Simulation summary

crystal	space group	functional	remark	total magnetic moment per atom [μ_B/atom]
Pd2SeS	P42	r2SCAN+rVV10	-	0.00
zircon-type ErCrO4	-	r²SCAN	4f moments left out	0.17
FeSi-type OsSi	P213	HSE	-	0.00
Ca4PdO6	R-3c, #167	r²SCAN	-	0.00
ZnGa5O8	F-43m, #216	r²SCAN	-	0.00
CuMg5O6	C2/m, #12	r2SCAN+U	-	0.00
Ga2TeSe	P-6m2, #187	r2SCAN+rVV10	-	0.00
Zn4TeS3	R3m	r²SCAN	-	0.00
Ca2PF	R-3m, #166	r²SCAN	-	0.00
NaCl-type LaSe	-	r2SCAN+rVV10	-	0.00
Pb6S5	C2/m, #12	optB86b-vdW	-	0.00
ScZrRhSi2	C2/m, #12	r²SCAN	-	0.00